Simulation summary

At the PBEsol level, Nb3O8V [C2/m, no. 12] shows an atomic volume of 11.3 Å³/atom.

According to LDA, AlGa3Sb4 [Amm2, no. 38] has a calculated Eg of 0.21 eV.